First-principles data

## MgScReN4 (Imma, No. 74)
r²SCAN results
density: 6.31 g/cm³
cohesive energy: 5.56 eV/atom

## Cu2CdSiS4 (P-1, No. 2)
r2SCAN+rVV10 results
density: 4.14 g/cm³
energy above competing phases: 96 meV/atom
cohesive energy: 3.88 eV/atom
lab value: Cu2CdSiS4 (orthorhombic, Pmn21): density 4.27 g/cm³ (X-ray density)

## AgPd7O12 (P2/m, No. 10)
r²SCAN results
density: 7.69 g/cm³
energy above competing phases: -7 meV/atom
cohesive energy: 3.79 eV/atom
states at Fermi level: 0.24 per eV per atom

## Al2SiC (R-3m)
r²SCAN results
density: 3.10 g/cm³
cohesive energy: 4.83 eV/atom
states at Fermi level: 0.144 per eV per atom

## LiNi16IrO18 (P-31m, No. 162)
r2SCAN+U results
density: 7.11 g/cm³
energy above competing phases: 52 meV/atom

## corundum-type Mg4Ta2O9
r2SCAN+rVV10 results
density: 6.27 g/cm³
energy above competing phases: -24 meV/atom
cohesive energy: 6.43 eV/atom

## Cs6PtGa4S10 (Immm, No. 71)
r²SCAN results
density: 3.85 g/cm³
cohesive energy: 3.60 eV/atom

## LuYO2 (R-3m)
r²SCAN results
density: 7.01 g/cm³
energy above competing phases: 64 meV/atom
cohesive energy: 6.69 eV/atom
states at Fermi level: 0.13 per eV per atom

## InGa3O6 (Cm)
r²SCAN results
density: 6.12 g/cm³
energy above competing phases: 23 meV/atom
cohesive energy: 4.80 eV/atom

## LaInSe (P4/nmm, No. 129)
r2SCAN+rVV10 results
density: 6.45 g/cm³
energy above competing phases: 134 meV/atom
cohesive energy: 4.64 eV/atom
states at Fermi level: 0.42 per eV per atom

## Ta5C4 (I4/mmm, No. 139)
r²SCAN results
density: 14.56 g/cm³
cohesive energy: 8.43 eV/atom
states at Fermi level: 0.466 per eV per atom

## Sc5Zr7Ni8Cu4Sn12 (Pm)
r²SCAN results
density: 7.19 g/cm³
energy above competing phases: 0 meV/atom
cohesive energy: 4.92 eV/atom
states at Fermi level: 0.13 per eV per atom

## MnCo4Ga3 (Pmmm, No. 47)
r²SCAN results
density: 8.83 g/cm³
energy above competing phases: 8 meV/atom
cohesive energy: 4.04 eV/atom
states at Fermi level: 0.35 per eV per atom

## Ba2AuI3 (P21/m, No. 11)
r2SCAN+rVV10 results
density: 6.12 g/cm³
energy above competing phases: 59 meV/atom
cohesive energy: 3.81 eV/atom

## Zr6RuSb2 (I4/mmm, No. 139)
r²SCAN results
density: 7.22 g/cm³
energy above competing phases: 197 meV/atom
cohesive energy: 5.53 eV/atom
states at Fermi level: 0.47 per eV per atom

## Li8Sr2Al2Sb2Se5 (R-3m, No. 166)
r²SCAN results
density: 3.57 g/cm³
energy above competing phases: 24 meV/atom
cohesive energy: 3.46 eV/atom

## FeAlO3 (C2/m, No. 12)
r2SCAN+U results
density: 4.18 g/cm³
energy above competing phases: 49 meV/atom

## Nb5C6 (Cmmm, No. 65)
r²SCAN results
density: 6.76 g/cm³
energy above competing phases: 383 meV/atom
cohesive energy: 7.27 eV/atom
states at Fermi level: 0.41 per eV per atom

## GeS2 (Ibam, No. 72)
r2SCAN+rVV10 results
density: 2.94 g/cm³
energy above competing phases: 39 meV/atom
cohesive energy: 3.77 eV/atom
lab value: GeS2 (phase not stated): density 2.94 g/cm³ (287 K), cohesive energy 3.63 eV per atom (heats of formation)

## ZrWMo (Imma, No. 74)
r²SCAN results
density: 11.17 g/cm³
energy above competing phases: 4 meV/atom
cohesive energy: 6.56 eV/atom
states at Fermi level: 0.46 per eV per atom

## Ni2GaSi3H (Aem2, No. 39), spin-unpolarized
r²SCAN results
density: 5.42 g/cm³
cohesive energy: 4.20 eV/atom
states at Fermi level: 0.224 per eV per atom

## ScCo3Al6Si2 (P6/mmm, No. 191)
r²SCAN results
density: 4.39 g/cm³
energy above competing phases: 284 meV/atom
cohesive energy: 4.30 eV/atom
states at Fermi level: 0.36 per eV per atom

## SnP3 (R-3m, No. 166)
r2SCAN+rVV10 results
density: 4.21 g/cm³
energy above competing phases: 5 meV/atom
cohesive energy: 3.57 eV/atom
states at Fermi level: 0.22 per eV per atom
lab value: density 4.1 g/cm³ (273 K)

## Mo6Zn3GaN2 (R32, No. 155)
r²SCAN results
density: 9.26 g/cm³
energy above competing phases: 69 meV/atom
cohesive energy: 4.42 eV/atom
states at Fermi level: 0.60 per eV per atom